Calculated properties

ωB97M-V//ωB97X-D3(BJ) run on intermediate of the gas-phase protolysis Co(EtCp)2 + HCl → Co(EtCp)Cl + EtCpH, doublet, whose only reacting bonds are the old Co-C and the new H-C; EtCpH: 1-ethylcyclopentadiene (remark: not checked against measurements) finished: enthalpy at 298 K relative to the separated reactants = 77.8 kJ/mol
rev-vdW-DF2 run on bare tetragonal W2N(001), of the β-Mo2N type, ordered monolayer of the carboxylic acid C19H38O2 (R-COOH → RCOO* + ½ H2, R = octadecyl), 5.46 molecules per nm², 1 per cell (remark: this kind of calculation missed its lab check; such changes were mostly too negative) finished: change in work function on coating = -1.57 eV
LAK on r2SCAN geometries run on amorphous phase of In-Ga-Zn-O with 2:1:3 cation stoichiometry, Zn atom (bonded to 4 O; 3.91 Å from the defect) at interstitial H (charge -1; as H on metal; nearest metals Zn at 1.6 Å, In at 1.9 Å, Zn at 2.4 Å, Zn at 2.5 Å and Ga at 2.9 Å) (remark: such values missed their lab check; a learned potential made the glass; usually not the lowest form at this charge) finished: quadrupole coupling C_Q of ⁶⁷Zn = -13.6 MHz
TASK on r2SCAN geometries run on 4H polytype of SiC (P6₃mc) in which bismuth occupies 1.56% of the carbon sites (7.6×10²⁰ dopants per cm³), periodically repeated neutral dopants, h site coordinated by 4 Si, r2SCAN lattice constants of the pristine host, site symmetry 3m, no SOC (remark: not checked against measurements; another form is close in energy, and other methods may prefer it) finished: shift of the conduction band edge on doping (aligned at the host's cores) = -0.108 eV, spectral weight kept by the conduction band edge = 86 %, share of the conduction band edge on Bi = 2.1 %
r2SCAN+rVV10 run on antipolar Pbca phase of ZrO2 with 3.12% cation-site Al and 1.56% anion-site Cl substitution, fully relaxed, single Zr31AlO63Cl SQS finished: effective coordination number of Al = 4.2, mean bond length of Al = 1.855 Å, effective coordination number of Zr = 6.7, mean bond length of Zr = 2.149 Å, effective coordination number of O = 3.4, mean bond length of O = 2.135 Å
HSE06 on r2SCAN geometries run on amorphous In-Ga-O with In:Ga = 1:2, In atom (bonded to 5 O; 3.82 Å from the defect) at an O vacancy holding one H (charge +1; as H on metal; the missing O was bonded to 2 In and 1 Ga; nearest metals Ga at 1.7 Å, In at 2.1 Å, In at 2.3 Å, Ga at 3.4 Å and Ga at 3.5 Å) (remark: such values missed their lab check, which had only other elements; a learned potential made the glass) finished: quadrupole coupling C_Q of ¹¹⁵In = 159 MHz
r2SCAN+rVV10 run on Ge(100)-(2×1), with one OH and one H on each dimer, and every OH on the same side of the row, band of the torsion of OH bonded to Ge (the lower in wavenumber of 2 such; one mode per cell) at the reacting site after the step O-H* + SiMe3(NMe2) → O-SiMe3* + HNMe2, 1.3 nm² cell (remark: not checked against measurements; the product may have lower forms) finished: infrared intensity (per cell, field normal to the surface) = 2.9 km/mol
PBEsol + non-self-consistent spin-orbit coupling on rescaled r2SCAN geometries run on Pt2Al3 [P-3m1] (remark: not checked against measurements) finished: bulk ballistic conductance per area at 300 K (along [1-210]) = 0.478 ×10¹⁵ S/m²
DFT (r2SCAN) run on amorphous In-Zn-O with In:Zn = 1:5, O atom (bonded to 1 In and 3 Zn; 3.41 Å from the defect) at interstitial H (charge +1; as a hydroxyl; nearest metals Zn at 2.4 Å, Zn at 2.6 Å, Zn at 2.6 Å, Zn at 2.8 Å and Zn at 2.9 Å) (remark: such values missed their lab check; a learned potential made the glass; includes a lasting rearrangement of the glass) finished: quadrupole coupling C_Q of ¹⁷O = 1.92 MHz, field-gradient asymmetry η = 0.73
r2SCAN molecular dynamics run on fluorinated monoclinic HfO2(-111), with 18.3 F per nm², after adding 6.1 HF per nm², one impact of a neutral 50 eV Ar atom, θ = 0°, aim point 0.1 Å from the topmost Hf atom, impact parameters 1.11 Å to F at 1.6 Å above the top and 1.72 Å to F at 1.2 Å above the top, T = 0 K, depth positive below the host's topmost atom and negative above (remark: one trajectory, not a mean) finished: distance from the projectile to its nearest atom (at 27.4 fs) = 1.58 Å, distance from the projectile to its nearest atom (at 37.3 fs) = 2.14 Å, distance from the projectile to its nearest atom (at 46 fs) = 2.51 Å, distance from the projectile to its nearest atom (at 54.6 fs) = 2.07 Å, distance from the projectile to its nearest atom (at 62.9 fs) = 2.37 Å
transition-state theory on r2SCAN+rVV10 run on amorphous SrTiO3, reaction Ti-O + H2 → Ti-H + H-O of one molecule with one Ti-O bond, at one 1.98 Å bond picked for a low transition state, with the attacked Ti bonded to 5 O, and the leaving O to 3 Ti and 1 Sr at angles of 96°, 107° and 156° to the bond (remark: not checked against measurements; a learned potential made the glass; other bonds change too; may be several orders of magnitude too high; the search is unsure in glasses with a metal; reducing the cations instead may be far more favourable; includes the molecule's move from another atom, where it may react more easily; the attacked bond doesn't fully break; no tunnelling or back reaction) finished: log10 of the rate constant in s⁻¹ (once the molecule is beside the bond, 25 °C) = 6.7
binary-encounter-Bethe (BEB) theory on G0W0 levels//ωB97X-D3(BJ) run on gaseous InMe2(NHMe), name: dimethyl(methylamido)indium (remark: not checked against measurements) finished: total electron-impact ionization cross section at 70 eV = 17.3 Å², total electron-impact ionization cross section at 100 eV = 16.8 Å², total electron-impact ionization cross section at 200 eV = 13.5 Å², total electron-impact ionization cross section at 500 eV = 8.02 Å², total electron-impact ionization cross section at 1000 eV = 4.91 Å²
r2SCAN on HSE06 geometries run on wurtzite gallium nitride [P6_3mc], Mo interstitial defect (Mo_i), charge +1, spin 1/2, about C3v symmetry, nucleus: Mo with 6 N at 2.25 to 2.36 Å and 6 Ga at 2.30 to 2.69 Å, part of the defect and with the most spin (remark: transition-metal guests' couplings missed their lab check; the orbital term is left out, and may be large) finished: isotropic ⁹⁵Mo hyperfine coupling a = 84.5 MHz, axial ⁹⁵Mo hyperfine coupling b (A∥ = a + 2b) = -18.8 MHz
harmonic transition-state theory on r2SCAN+rVV10//rev-vdW-DF2 run on reaction step from Zn(C2H5)2* and WCl6* to Zn(C2H5)2Cl* and WCl5* on the W(110) facet (remark: the same calculation in rev-vdW-DF2 missed its lab check on barriers; a bond is so stretched that an adsorbate may be little more than its pieces; only an estimate, as no saddle converged) finished: log10 of the backward rate constant in s⁻¹ (300 °C, per site at unit coverages) = -13.1
PBEsol on r2SCAN+rVV10 geometries run on freestanding ZrO2 membrane with (010) faces and 6 cation layers, derived from the polar oIII polymorph (Pca2_1), polar c direction, nothing adsorbed, each 54 Å² 2×1 cell with 1 O vacancy and 1 Sr in place of Zr, Sr in the second cation plane from the top (remark: not checked against measurements) finished: solution energy (taking up rock-salt SrO and giving off monoclinic ZrO2) = -0.030 eV per Sr, change on doping in the vacuum-level step (face near the dopants minus far face) = -0.74 eV
rev-vdW-DF2 run on the reaction CHCN* → CH* + CN* on Al/Cu-terminated η2-CuAl(001) (axes b < c < a) finished: C-C distance in the transition state (breaking bond) = 2.29 Å, magnitude of the transition state's imaginary frequency (rigid slab) = 350 cm-1, net Bader charge on the adsorbate in the transition state = -2.12 e, zero-point correction to the forward barrier = -0.10 eV